Simulation summary

| Crystal | System | Theory | Remark | Result |
|---|---|---|---|---|
| OH-terminated α-cristobalite SiO2(101) with 4.9 single Si-OH groups per nm² | band of the Si-O stretch of OH bonded to Si (mixed with the bend of OH bonded to Si; motion of the slab's own bonds; the lower in wavenumber of 2 such; 3 modes per cell) at the reacting site before the step O-HfCl3* + glycol → O-HfCl2(OCH2CH2OH)* + HCl (earlier: HfCl4 binds at O-H and loses Cl as HCl), 1.6 nm² supercell | DFT-PBEsol | such values missed their lab check in r2SCAN+rVV10 | intensity-weighted mean harmonic frequency 905 cm-1 |
| β-Si3N4(0001) functionalized with NH2 at 6.0/nm² and NH at 6.0/nm² | band of the O-C stretch of CH3 bonded to O (2 modes per cell) at the reacting site after the step N-H* + Si(nPr)(OMe)3 → N-Si(nPr)(OMe)2* + MeOH, 1.5 nm² supercell | rev-vdW-DF2 | such values missed their lab check in r2SCAN+rVV10; the product may have lower forms | intensity-weighted mean harmonic frequency 1065 cm-1 |
| ferroelectric orthorhombic hafnium(IV) oxide | F_O-H_i associate, charge -2, at a 3-fold site of O, C1 symmetry, local vibrational mode: the 3rd highest of 3 | DFT-r2SCAN | - | harmonic wavenumber 870 cm-1; harmonic wavenumber for a supercell of 96 lattice sites with single-k-point sampling 878 cm-1 |
| amorphous InGaZnO4 with 6.9 OH per nm² | band of the rock of CH3 bonded to Al (the lower in wavenumber of 2 such; 2 modes per cell) at the reacting site after the step O-H* + AlMe3 → O-AlMe2* + CH4, 1.2 nm² cell | rev-vdW-DF2 | such values missed their lab check in r2SCAN+rVV10; one small patch, and a learned potential made the glass; the product may have lower forms | intensity-weighted mean harmonic frequency 585 cm-1 |
| otherwise H-covered Si(111) | band of the Si-Si stretch of SiH bonded to two Cl and Si (mixed with the symmetric Si-Cl stretch of Cl bonded to Si; motion of the slab's own bonds; one mode per cell) at the reacting site after the step SiH2Cl2(g) → SiHCl2* + H* (at two neighbouring top atoms (bare Si and bare Si)), 1.2 nm² cell | rev-vdW-DF2 | the product may have lower forms; less sure, as it couples to atoms that were held | harmonic wavenumber 416 cm-1 |